With rev-vdW-DF2, we obtain for adsorbed HBr on bare Co(0001) (1.19 intact molecules per nm²) (remark: at best metastable, as a reacted form is lower in r2SCAN+rVV10) a min. d(Br–Co), adsorbate Br to surface Co of 2.62 Å.